Simulation summary

| Crystal | Symmetry | Method | Bulk modulus B$_{0}$ [GPa] |
|---|---|---|---|
| Hf$_{3}$ZrO$_{8}$ | P$\bar{1}$, No. 2 | r2SCAN+rVV10 | 187 |
| PbZr$_{2}$O$_{6}$ | P2$_{1}$/c, No. 14 | r²SCAN | 170 |
| Rb$_{2}$Nb$_{6}$P$_{3}$S$_{6}$ | P$\bar{6}$2m, No. 189 | r²SCAN | 82 |
| Ru$_{2}$TeS$_{3}$ | R3, No. 146 | r2SCAN+rVV10 | 162 |
| Ti2TaCN2 | I4/mmm | r²SCAN | 308 |
| CuW$_{2}$N$_{3}$ | P$\bar{6}$m2, No. 187 | r²SCAN | 300 |
| CsNa$_{3}$Li$_{12}$Ge$_{4}$O$_{16}$ | I4/m, No. 87 | r²SCAN | 72 |
| Hf$_{3}$SnS$_{8}$ | P$\bar{3}$m1, No. 164 | r2SCAN+rVV10 | 37 |
| Zr$_{3}$CS$_{4}$ | R$\bar{3}$m, No. 166 | r²SCAN | 38 |
| Mg$_{15}$Ti$_{16}$RuO$_{48}$ | R3, No. 146 | r²SCAN | 176 |
| NaTi$_{12}$B$_{6}$O$_{6}$N$_{6}$ | P$\bar{6}$2m, No. 189 | r²SCAN | 123 |
| Co2OsGe4Te2 | P21/c | r²SCAN | 111 |
| Na$_{2}$Pd$_{9}$Hg | P4/mmm, No. 123 | r²SCAN | 120 |
| LiTl4F5 | I4/m | r²SCAN | 24 |
| Ta2MoTe2S4 | R-3m | r2SCAN+rVV10 | 49 |
| VP$_{2}$O$_{7}$ | C2/c, No. 15 | r2SCAN+U | 33 |